Calculated properties

ZnHgCdMgTe₄ in I-4
functional: GGA-PBEsol
remark: doubtful: it includes the strain energy of another functional's geometry
energy relative to the composition-weighted average of MgCd₂ZnTe₄ and MgHg₂ZnTe₄ in their I-4 forms: 0.538 meV/atom